We ran DFT-PBEsol on a L12 lanthanum tristannide(111) slab (5.6 Å slab) (remark: doubtful) and found that its density of states within about 0.2 eV of the Fermi level is 0.682 states/eV per atom.

When a Hf2NbN3(001) slab (Immm, no. 71) (4.7 Å slab) is calculated with DFT-PBEsol, the density of states within about 0.2 eV of the Fermi level is 0.663 states/eV per atom.